At the r2SCAN+rVV10 level, monoclinic ZrO2 (P21/c) alloyed with Ge at 6.25% of the metal sites (coherent with the (001) plane of the polar phase at -1% biaxial strain, in its own most stable orientation, one SQS supercell (Zr30Ge2O64)) shows an ECN of Ge of 5.7, a mean interatomic distance from Ge to its bonded neighbors of 1.927 Å, an ECN of Zr of 6.6, a mean interatomic distance from Zr to its bonded neighbors of 2.131 Å, an ECN of O of 3.3 and a mean interatomic distance from O to its bonded neighbors of 2.115 Å.
According to r²SCAN, Ru on Ir's site in Ir (Fm-3m) has a relaxation volume V_rel calculated with a supercell of 216 lattice sites of -0.8 Å3, a distance from the point-defect atom to the closest iridium atom of 2.71 Å and a Bader charge of the Ru defect atom of 0.38 e.